First-principles data

crystal  symmetry  case  theory  remark  result
monoclinic LiAsSe2  #9  selenium vacancy, site 4a at 0.01 0.26 0.52  r2SCAN with HSE06 band edges  further charges may be stable  number of unpaired spins in charge state +2 0.00; number of unpaired spins in charge state +1 1; number of unpaired spins in charge state 0 0.00
rhombohedral tribarium diarsenate  #166  barium-site potassium, site 6c at 0 0 0.21  r2SCAN with HSE06 band edges  further charges may be stable  number of unpaired spins in charge state 0 1; number of unpaired spins in charge state -1 0.00